| Formula | Symmetry | Case | lab value | Method | Remark | Result |
|---|---|---|---|---|---|---|
| SnLa2Se5 | Pbam, orthorhombic | - | - | r2SCAN+rVV10 | - | formation energy from the elements -1.67 eV/atom |
| SnInTe | R-3m, rhombohedral | - | - | QSGW with the vertex | - | E_g (QSGW with vertex corrections) 0.26 eV; minimum vertical gap E_g,dir at the vertex-corrected QSGW level 0.26 eV |
| Zn15PtO16 | Cm | no spin | - | r2SCANh | - | theoretical electronic band gap 0.46 eV |
| SrPtP2O8 | C2/m, monoclinic | - | - | r2SCAN+rVV10 | - | elongation of the crystal's equilibrium form 1.26; degree of flatness of the equilibrium particle shape 1.061; area fraction of the dominant facet family in the Wulff shape 37 %; surface energy weighted by Wulff facet area fractions 1.17 J/m²; energy of formation for a particle 5 nanometres in size -2.130 eV/atom; equilibrium morphology sphericity 0.91 |
| In2SrAs2 | P63/mmc, hexagonal | - | - | HSE06 hybrid DFT | - | theoretical electronic band gap 0.27 eV |
| SnAl2O5 | Cmcm, orthorhombic | Sc(Sn) | - | r2SCAN, against HSE06's band edges | - | donor ionization energy 3.68 eV; acceptor level above the VBM 1.56 eV; ionization energy of the deepest defect level, measured from the nearer band edge 1.56 eV |
| GaHgSbTe | R3m, rhombohedral | - | - | r2SCAN meta-GGA | - | D_calc 6.76 g/cm^3; signed distance to the hull of all other phases (positive above) 10 meV/atom; crystal binding energy relative to isolated atoms 2.23 eV/atom |
| Ta2Nd5O12(11-2) | C2/m, monoclinic | - | - | r2SCAN meta-GGA | 4f levels left out | ionization potential 2.60 eV |
| Ag12Ba(100) | I4/mmm, tetragonal | - | - | r2SCAN meta-GGA | on the BaAg4 side of (100), with the saddle 0.14 eV below the gas | dissociative adsorption barrier of gas-phase H2O (r2SCAN) 0.00 eV |
| YIn3N4 | Cm | - | - | r2SCAN+rVV10 | - | G 43 GPa; Young modulus 118 GPa |
| Al2SrSb2O7 | R32, rhombohedral | - | - | r2SCAN meta-GGA | - | G 27 GPa; Young modulus 72 GPa |
| zincblende GaP | F-43m, cubic | - | band gap = 2.26 eV (approximate) | DD-r2SCANH with spin-orbit coupling | - | theoretical electronic band gap 2.32 eV |